Calculated properties

HfSiGe2O8 (space group C2/m) / PBEsol / conduction-band effective mass 0.34 mₑ
ScInN2 (space group Pmmn) / PBEsol / conduction-band effective mass 0.78 mₑ
BaSn2S3 (space group P-3m1) / r2SCAN / conduction-band effective mass 0.26 mₑ
K2HfWO6 (space group Fm-3m) / LAK (remark: doubtful) / conduction-band effective mass 0.53 mₑ
Cs2InSb (space group Amm2) / revTPSS (remark: doubtful) / conduction-band effective mass 0.48 mₑ
HfSiC2 (space group Pmc21) / PBEsol (remark: doubtful: the gap is so narrow that the bands may be inverted) / conduction-band effective mass 0.60 mₑ
Rb2SBr6 (space group Fm-3m) / PBEsol / conduction-band effective mass 0.32 mₑ
SrAl2Ge2O8 (space group P-3) / PBEsol+D3 / conduction-band effective mass 0.44 mₑ
Y7InO12 (space group Pm) / AK13 / conduction-band effective mass 1.46 mₑ
CsScO2 (space group P63/mmc) / r2SCAN / conduction-band effective mass 0.44 mₑ
BeMg3Se4 (space group I-42m) / vdW-DF3-opt2 / conduction-band effective mass 0.19 mₑ
TiSi4C5 (space group P3m1) / r2SCAN / conduction-band effective mass 1.02 mₑ